Calculated properties

According to r²SCAN, hexagonal close-packed aluminum(10-10) (thickness t = 4.9 Å) has a surface energy per unit area of 0.81 J m⁻². In experiments on Al (Fm-3m), the mean surface energy is 0.98 J/m².

According to optB88-vdW, α-diniobium carbide(100) (space group Pnma) (thickness t = 16.3 Å) (remark: doubtful: it includes the strain energy of another functional's geometry) has a surface energy per unit area of 3.21 J m⁻².

According to PBE, Bi2YLi3(10-10) (space group P-3m1) (thickness t = 4.0 Å) has a surface energy per unit area of 0.79 J m⁻².

At the PBEsol level, zinc-blende ZnS(110) (thickness t = 7.6 Å) shows a surface energy per unit area of 0.52 J m⁻².

According to PBE, MoTi(100) (space group Cmmm) (thickness t = 4.8 Å) has a surface energy per unit area of 2.42 J m⁻².

According to PBEsol, MoWTa(100) (space group Fmm2) (thickness t = 7.9 Å) has a surface energy per unit area of 3.81 J m⁻².

According to MEAM (force field), CsCl-type AlPd(110) (thickness t = 8.6 Å) has a surface energy per unit area of 1.46 J m⁻².

According to PBEsol, Pb3SSeTe(11-20) (space group P3m1) (thickness t = 4.4 Å) (remark: doubtful: it includes the strain energy of another functional's geometry) has a surface energy per unit area of 0.25 J m⁻².

At the PET-OMAD-S (machine-learned potential) level, Al2GaIn2As5(11-20) (space group R3m) (thickness t = 8.4 Å) shows a surface energy per unit area of 0.59 J m⁻².

According to PET-MAD-S 1.6+D3(BJ) (machine-learned potential), fluorite-type strontium fluoride(111) (thickness t = 16.9 Å) has a surface energy per unit area of 0.55 J m⁻². In experiments on the (111) surface of SrF2 (Fm-3m), the surface energy is 0.356 J/m² (single crystal, (111) face, cleavage).

At the PET-MAD-S 1.6 (machine-learned potential) level, AlGaInAs3(010) (space group Imm2) (thickness t = 4.2 Å) shows a surface energy per unit area of 0.56 J m⁻².

According to PBEsol, the (110) surface of KFe2S3 (space group Cmcm) (6.7 Å film) (remark: doubtful) has a surface energy per unit area of 0.17 J m⁻².

According to PET-OMat-S (machine-learned potential), B2AlN3(100) (space group I-4m2) (thickness t = 6.8 Å) has a surface energy per unit area of 2.00 J m⁻².

At the PBEsol level, the (0001) surface of Nb3S4 (space group P63/m) (5.0 Å film) shows a surface energy per unit area of 1.21 J m⁻².

According to PBEsol+D3(BJ), the (0001) surface of α-Al2O3 (space group R-3c) (8.7 Å film) (remark: doubtful: it includes the strain energy of another functional's geometry) has a surface energy per unit area of 2.11 J m⁻². Measurements on Al2O3 (R-3c) find a mean surface energy of 1 J/m² (from equilibrium with liquid nickel, sessile drop).

According to LDA, ordered Ga0.5Al0.5N(11-20) (space group P3m1) (thickness t = 4.8 Å) (remark: doubtful: it includes the strain energy of another functional's geometry) has a surface energy per unit area of 2.47 J m⁻².

According to r²SCAN, the (100) surface of O'3-NaNiO2 (space group C2/m) (7.5 Å film) has a surface energy per unit area of 1.27 J m⁻².

At the PBEsol level, the (001) surface of IrRh2Al3 (space group C2/m) (6.3 Å film) shows a surface energy per unit area of 2.15 J m⁻².

According to r²SCAN, ZnCdLi2P2(11-20) (space group R3m) (thickness t = 8.4 Å) (remark: doubtful: it includes the strain energy of another functional's geometry) has a surface energy per unit area of 0.62 J m⁻².

At the PET-MAD-S 1.6 (machine-learned potential) level, SnSi2C3(100) (space group Imm2) (thickness t = 6.5 Å) shows a surface energy per unit area of 2.39 J m⁻².

According to PET-MAD-S 1.6 (machine-learned potential), NbTiSi4(010) (space group Amm2) (thickness t = 7.1 Å) has a surface energy per unit area of 2.16 J m⁻².

At the SevenNet-l3i5 (machine-learned potential) level, the (111) surface of L12 PtNi3 (space group Pm-3m) (4.2 Å film) shows a surface energy per unit area of 1.58 J m⁻².

According to PBEsol, ordered Mg0.25Zn0.75S(11-20) (space group P3m1) (thickness t = 3.8 Å) has a surface energy per unit area of 0.43 J m⁻².

At the PBEsol level, InNiAg(100) (space group I4mm) (thickness t = 6.3 Å) shows a surface energy per unit area of 1.16 J m⁻².

According to r²SCAN+D3(BJ), ordered In0.5Ga0.5S(100) (space group Pmn2_1) (thickness t = 7.5 Å) (remark: doubtful: it includes the strain energy of another functional's geometry) has a surface energy per unit area of 0.69 J m⁻².

At the PBE level, CuAu-type PtNi(110) (thickness t = 3.8 Å) shows a surface energy per unit area of 2.03 J m⁻².

According to r²SCAN+rVV10, the (001) surface of rock-salt TiC (space group Fm-3m) (6.4 Å film) (remark: doubtful: it includes the strain energy of another functional's geometry) has a surface energy per unit area of 2.11 J m⁻². In experiments on TiC (Fm-3m), the mean surface energy is 1.19 J/m² (polycrystal).

At the PBEsol level, tantalum arsenide(11-20) (space group P-6m2) (thickness t = 10.1 Å) shows a surface energy per unit area of 2.28 J m⁻².

According to EAM (force field), the (11-20) surface of NiCu2Al (space group R-3m) (6.5 Å film) has a surface energy per unit area of 1.58 J m⁻².

According to PBEsol, Sc2Sb2SeTe5(010) (space group Cm) (thickness t = 4.0 Å) has a surface energy per unit area of 0.35 J m⁻².

According to PW91, hexagonal lithium peroxide(11-20) (thickness t = 6.3 Å) (remark: doubtful: it includes the strain energy of another functional's geometry) has a surface energy per unit area of 0.98 J m⁻².

At the PET-OMat-S (machine-learned potential) level, chromium tantalate(100) (space group Cmmm) (thickness t = 9.8 Å) shows a surface energy per unit area of 2.00 J m⁻².